Simulation summary

[PBE+D3(BJ)] cubic strontium fluoride: mean electron mass = 0.50 electron masses
[r2SCAN] trigonal YSc2N3 (P-3m1, no. 164): mean electron mass = 0.23 electron masses
[PBEsol] trigonal YLuO3 (P3m1, no. 156), (0001) in-plane biaxial strain of +3%, no out-of-plane cell relaxation: mean electron mass = 0.38 electron masses
[PBEsol] monoclinic ordered Zr0.5Ti0.5O2 (C2/m, no. 12), (001) in-plane biaxial strain of -0.5%: mean electron mass = 0.74 electron masses